First-principles data

- LaCoPoO6 in P312: GGA-PBEsol (remark: doubtful) hole effective mass (harmonic mean over directions) 2.705 m_e